| formula | theory | remark | result |
|---|---|---|---|
| one Co adatom on Co(0001) with substitutional Ag at x = 0.25 in the first atomic layer | transition-state theory on r2SCAN+rVV10 with RPBE's prefactor | not checked against measurements; the added element's arrangement is assumed | site-to-site jump frequency per path along the easiest direction at 25 °C 3.7 s⁻¹; site-to-site jump frequency per path along the easiest direction at 100 °C 1000 s⁻¹; site-to-site jump frequency per path along the easiest direction at 250 °C 630000 s⁻¹; site-to-site jump frequency per path along the easiest direction at 400 °C 2.2e+07 s⁻¹ |
| single Cu adatom on Ta(110) with both in-plane lattice constants reduced by 3% | transition-state theory on RPBE with r2SCAN+rVV10's prefactor | not checked against measurements | site-to-site jump frequency per path along the easiest direction at 25 °C 3.5e+07 s⁻¹; site-to-site jump frequency per path along the easiest direction at 100 °C 2.9e+08 s⁻¹; site-to-site jump frequency per path along the easiest direction at 250 °C 3.2e+09 s⁻¹; site-to-site jump frequency per path along the easiest direction at 400 °C 1.2e+10 s⁻¹ |
| individual Cu adatom on the TiN(111) slab whose next-layer N sites are saturated with adsorbed NH | transition-state theory on r2SCAN+rVV10 | this method missed its lab check on barriers; an idealized termination; the prefactor is assumed, and may be tenfold off | site-to-site jump frequency per path along the easiest direction at 25 °C 5.3 s⁻¹; site-to-site jump frequency per path along the easiest direction at 100 °C 1800 s⁻¹; site-to-site jump frequency per path along the easiest direction at 250 °C 1.4e+06 s⁻¹; site-to-site jump frequency per path along the easiest direction at 400 °C 6.3e+07 s⁻¹ |
| single O adatom on the Ir(111) surface | transition-state theory on PBEsol with r2SCAN+rVV10's prefactor | the same calculation in r2SCAN+rVV10 missed its lab check on barriers | site-to-site jump frequency per path along the easiest direction at 25 °C 7700 s⁻¹; site-to-site jump frequency per path along the easiest direction at 100 °C 520000 s⁻¹; site-to-site jump frequency per path along the easiest direction at 250 °C 6.3e+07 s⁻¹; site-to-site jump frequency per path along the easiest direction at 400 °C 9e+08 s⁻¹ |
| a single Cu adatom on Ru(0001) with Cu in a quarter of its top layer | transition-state theory on r2SCAN+rVV10 | not checked against measurements; the slab's magnetism may be an artefact; the added element's arrangement is assumed | site-to-site jump frequency per path along the easiest direction at 25 °C 1.6e+09 s⁻¹; site-to-site jump frequency per path along the easiest direction at 100 °C 6.5e+09 s⁻¹; site-to-site jump frequency per path along the easiest direction at 250 °C 3.3e+10 s⁻¹; site-to-site jump frequency per path along the easiest direction at 400 °C 8.2e+10 s⁻¹ |
| a single Ta adatom on Ni(111) | transition-state theory on r2SCAN+rVV10 with RPBE's prefactor | this method missed its lab check on barriers; only a scale, as the barrier is under 3 kT | site-to-site jump frequency per path along the easiest direction at 250 °C 1.2e+11 s⁻¹; site-to-site jump frequency per path along the easiest direction at 400 °C 2.3e+11 s⁻¹ |
| a single Co adatom on Cu(100) with Al in a quarter of its top layer | transition-state theory on r2SCAN+rVV10 | not checked against measurements; the added element's arrangement is assumed | site-to-site jump frequency per path along the easiest direction at 25 °C 24 s⁻¹; site-to-site jump frequency per path along the easiest direction at 100 °C 4300 s⁻¹; site-to-site jump frequency per path along the easiest direction at 250 °C 1.6e+06 s⁻¹; site-to-site jump frequency per path along the easiest direction at 400 °C 4.3e+07 s⁻¹ |
| single adsorbed hydrogen atom on bare (0001)-oriented theta-TaN terminated by its tantalum plane | transition-state theory on r2SCAN+rVV10 with rev-vdW-DF2's prefactor | this method missed its lab check on barriers; the program warned about an electronic state; the slab's magnetism may be an artefact | site-to-site jump frequency per path along the easiest direction at 25 °C 5.4e+07 s⁻¹; site-to-site jump frequency per path along the easiest direction at 100 °C 6.9e+08 s⁻¹; site-to-site jump frequency per path along the easiest direction at 250 °C 1.3e+10 s⁻¹; site-to-site jump frequency per path along the easiest direction at 400 °C 6.7e+10 s⁻¹ |